- m-hafnium oxide, S substitutional on O complexed with a Zr substitutional on Hf, charge +2, on the O site with 3 Hf at 2.04 to 2.14 Å, atom: O with 1 S at 1.71 Å, 2 Hf at 2.15 to 2.24 Å and 1 Zr at 2.28 Å, 1.7 Å from the defect: PBEsol ΔSCF on r2SCAN geometries (remark: such values missed their lab check) O 1s XPS chemical shift vs. the equivalent site in the defect-free crystal 2.40 eV, O 1s binding energy minus its site-averaged value in the defect-free lattice 2.17 eV
- clean (110) facet of RuAl, ordered monolayer of the alcohol C10H5F17O (R-OH → RO* + ½ H2, R = 1H,1H,2H,2H-perfluorodecyl), 1-molecule cell, 2.66 molecules/nm²: r2SCAN+rVV10 on rev-vdW-DF2 geometries (remark: this kind of calculation missed its lab check; r2SCAN+rVV10's magnetism here may be an artefact; such changes were mostly too negative) ΔΦ 0.23 eV
- wurtzite aluminum nitride [P6₃mc], Li substitutional on Al complexed with a Ti substitutional on Al, charge 0, spin 1/2, about Cs symmetry, nucleus: N with 3 Al at 1.89 Å and 1 Li at 2.34 Å, with the most spin: DD-PBE0 on HSE06 geometries isotropic ¹⁴N hfcc 20.9 MHz, axial part b of the ¹⁴N hyperfine interaction (A∥ = a_iso + 2b) 34.8 MHz, CQ(¹⁴N) 5.46 MHz, site spin magnetisation (Voronoi-cell integration) 0.744 electrons
- amorphous In2O3, In atom (neighbours O at 2.07, 2.08, 2.12, 2.17 and 2.21 Å; nearest metal In at 3.12 Å; 2.23 Å from the defect) at an O vacancy (charge +2; the missing O was bonded to 3 In; nearest metals In at 2.0 Å, In at 2.1 Å, In at 2.2 Å, In at 3.4 Å and In at 3.6 Å): LAK on r2SCAN geometries (remark: such values missed their lab check, which had only other elements; a learned potential made the glass) ¹¹⁵In quadrupolar coupling constant C_Q -145 MHz, EFG asymmetry parameter η 0.20